Computed values

1. amorphous InGaZnO4 generated with a cooling rate of 3 K/ps, Ga atom (bonded to 4 O; 3.47 Å from the defect) at interstitial H (charge +1; as a hydroxyl; nearest metals Zn at 2.5 Å, Zn at 2.6 Å, In at 2.7 Å, Zn at 2.9 Å and Zn at 3.0 Å): r²SCAN (remark: such values missed their lab check; a learned potential made the glass; the sign means little, as η is near 1) ⁷¹Ga quadrupolar coupling constant C_Q 16.3 MHz, asymmetry parameter η of the electric field gradient tensor 0.98